DFT results

We ran DFT-r2SCAN on SnCdO₃ (Pnma) and found that its ΔE_f is -1.6 eV atom⁻¹. We ran DD-r²SCANH on MgO (P42/mnm) and found that its calculated energy gap is 7.2 eV. In experiments on MgO (rock-salt, Fm-3m), the band gap is 7.8 eV (approximate). When beta-AuSe (ε_[001] = +1%, uniaxial) is calculated with rVV10, the lowest ω_opt(Γ) (< 0 if imaginary) is 52.95 cm^-1. When Zn₃Mg₂Se₄Te (R3m) (ε_[11̄00] = -1.2%, uniaxial) is calculated with DFT-HSE06, the calculated energy gap is 1.5 eV. We ran DFT-PBEsol on CaNa₄Sb₂ (R3̄m) and found that its single-crystal elastic constant C13 is 8.64 GPa, its single-crystal elastic constant C33 is 48.55 GPa, its single-crystal elastic constant C44 is 12.95 GPa, its Poisson's ratio (Hill) is 0.263, its isotropic aggregate V_P is 3.759 km s⁻¹ and its polycrystalline shear wave velocity is 2.131 km s⁻¹. When Hf2Se2TeS (Pm) is calculated with DFT (LDA) (remark: doubtful: it includes the strain energy of another functional's geometry), the mixing energy relative to HfSeTe and HfSeS in the P3m1 structure is 8.621 meV/atom. We ran SOGGA on TiBa₂LiO₆ (Fm3̄m) (remark: doubtful) and found that its lowest ω_opt(Γ) (< 0 if imaginary) is 115.6 cm^-1. When PtMn₂Ge (P4/mmm) (uniaxially strained by -3.6% along [100], zero transverse strain) is calculated with SevenNet-0 (machine-learned potential), the total energy per atom referenced to zero strain is 8.855 meV/atom and the stress along the uniaxial loading direction (positive for tension) is -5.081 GPa. When CrMo₃ZrHf (R3m) is calculated with DFT (LDA), the electronic DOS in a window of about ±0.4 eV centered on the Fermi energy is 0.671 states/eV per atom. When Rh₂NbTa₅ (P4̄m2) is calculated with r²SCAN-L, the electronic DOS in a window of about ±0.2 eV centered on the Fermi energy is 0.517 states/eV per atom. When ZnBe₂MgS₄ (P4̄2m) ((001) plane strained biaxially by +1%) is calculated with rSCAN, the atomic volume is 18 A^3/atom. When Sr₄TeSe₃ (P4/mmm) is calculated with SevenNet-l3i5 (machine-learned potential), the lowest ω_opt(Γ) (< 0 if imaginary) is 34.75 cm^-1. We ran DFT-PBEsol on AlIn₂AsSb₂ (P3m1) and found that its ΔE_f is -0.1 eV atom⁻¹. We ran PET-OMat-S (machine-learned potential) on Al₂SrS₄ (I422) ((110) plane strained biaxially by +0.8%) and found that its lowest ω_opt(Γ) (< 0 if imaginary) is 58.05 cm^-1. We ran DFT-r2SCAN on In₂Ir₃CoZr₂ (C222) ((010) plane strained biaxially by +2%) and found that its a-axis length is 6.224 angstrom, its lattice constant b is 7.002 angstrom, its lattice parameter c is 6.227 angstrom, its ρ is 12.82 g/cm3, its mean NN distance is 2.801 angstrom and its distance from iridium to the closest atom in its first coordination shell is 2.789 angstrom. We ran DFT-r2SCAN on CdCaBaP₂ (Cmc2₁) and found that its m_h* (harmonic average over directions) is 0.342 m₀.